DFT results

monoclinic SnSiN2O in Cc, No. 9 by DFT (PBEsol) -> formation energy -0.98 eV/atom